DFT results

formula; symmetry; case; method; remark; mean electron effective mass [electron masses]; measured
4H-SiC; -; -; LDA; -; 0.36; electron mass 0.36 m_e (4H, conductivity)
tetragonal Mg₂SSe; #123; -0.75% uniaxial strain along [110]; r2SCAN; -; 0.33; -
matlockite-type BaFCl; #129; at 1.5 GPa; r2SCAN; -; 0.54; -
orthorhombic InB₃N₃P; #25; -; SCAN; doubtful; 0.60; -
monoclinic HfGeSi₂O₈; #6; -; PBEsol; -; 0.57; -
rhombohedral AlGa₃O₆; #146; -; PBE+D3; -; 0.27; -
In3Na5O4; Pm; -; PBEsol; doubtful: the gap is so narrow that the bands may be inverted; 0.89; -
tetragonal LiZnPS₄; #82; -; BLYP; -; 1.29; -
Cs2SnCl3I3; R3m; -; PBEsol; -; 0.28; -
cubic HfO₂; -; -; LDA; -; 0.79; -
trigonal BaMg₂P₂; #164; +0.75% biaxial strain in the (0001) plane; optB88-vdW; -; 0.40; -
hexagonal Hf₃Si₃N₈; #174; -; PBE; -; 0.43; -